Simulation summary

formula; symmetry; functional; remark; ratio of bulk modulus to shear modulus; vl [km/s]; shear wave velocity [km/s]; average speed of sound [km/s]; θD [K]; lower limit of lattice thermal conductivity [W/mK]
ordered MgHf0.5Ti0.5N2; P2/m; r²SCAN; -; 1.32; 7.95; 4.88; 5.39; 733; 2.1
C2H8NO3P; P212121; r2SCAN+rVV10; -; 2.18; 4.61; 2.46; 2.75; 402; 1.3
BaAg2BS4; I-42m; r²SCAN; metallic, and in good metals electrons carry most of the heat; 2.50; 4.42; 2.26; 2.53; 275; 0.66
Ti10PtSb5; I422; r²SCAN; metallic, and in good metals electrons carry most of the heat; 1.98; 5.53; 3.04; 3.39; 384; 0.94
C14H14CoN2O8; P-1; r2SCAN+rVV10; -; 2.31; 4.94; 2.59; 2.90; 419; 1.3
La2P3N7; C2/c; r²SCAN; -; 1.81; 7.47; 4.21; 4.69; 603; 1.7
Mg3Pd2Si; C2/m; r²SCAN; metallic, and in good metals electrons carry most of the heat; 3.18; 4.58; 2.16; 2.43; 278; 0.73
Ca2Ni3SnGe; Pmma; r²SCAN; metallic, and in good metals electrons carry most of the heat; 1.99; 4.82; 2.64; 2.95; 328; 0.79
Y4Ga5Si2; P2/m; r²SCAN; metallic, and in good metals electrons carry most of the heat; 1.85; 5.03; 2.82; 3.14; 338; 0.78
walstromite (BaCa2Si3O9); -; r²SCAN; -; 1.95; 6.26; 3.45; 3.84; 483; 1.3
Mg5InSn6; Immm; r²SCAN; metallic, and in good metals electrons carry most of the heat; 4.96; 3.41; 1.36; 1.54; 159; 0.41
CuMg6CoO8; P4/mmm; r2SCAN+U; -; 1.50; 8.66; 5.15; 5.70; 805; 2.4
CdSbP; C2; r2SCAN+rVV10; -; 1.93; 3.54; 1.96; 2.19; 219; 0.47
Pt7BiSb2; I4/mmm; r²SCAN; metallic, and in good metals electrons carry most of the heat; 5.58; 3.64; 1.38; 1.57; 176; 0.51
tetragonal adamantane (C10H16); -; r2SCAN+rVV10; -; 1.63; 4.16; 2.42; 2.69; 417; 1.4
ordered W0.25Mo0.75TeSe; P3m1; r2SCAN+rVV10; -; 1.36; 3.39; 2.06; 2.28; 239; 0.52
C6H18N4O4; P21/c; r2SCAN+rVV10; -; 3.60; 4.16; 1.88; 2.12; 316; 1.1
HfZr2Ni2Pd2As4; Pm; r²SCAN; metallic, and in good metals electrons carry most of the heat; 2.23; 5.04; 2.67; 2.98; 345; 0.87
Mg3Ni2Sn2; R-3m; r²SCAN; metallic, and in good metals electrons carry most of the heat; 2.60; 4.51; 2.28; 2.55; 291; 0.74
NaFe2(SO3)2(OH)·H2O; P-1; r2SCAN+U+rVV10; -; 2.31; 5.03; 2.63; 2.95; 392; 1.1
BaAs2O6; C2/c; r²SCAN; -; 1.90; 4.87; 2.71; 3.02; 371; 0.97
Tb4Bi3; I-43d; r2SCAN+rVV10; metallic, and in good metals electrons carry most of the heat; 1.99; 3.25; 1.78; 1.99; 192; 0.40
Na4RuH6; R-3c; r²SCAN; -; 1.29; 4.45; 2.74; 3.03; 393; 1.0
CaSc4O6; Cmcm; r²SCAN; metallic, and in good metals electrons carry most of the heat; 1.95; 8.15; 4.50; 5.02; 660; 1.9